When orthorhombic Eu4BC4 in Pbam, #55 is calculated with PBE+U, the net magnetic moment μ is 3.30 μB/atom.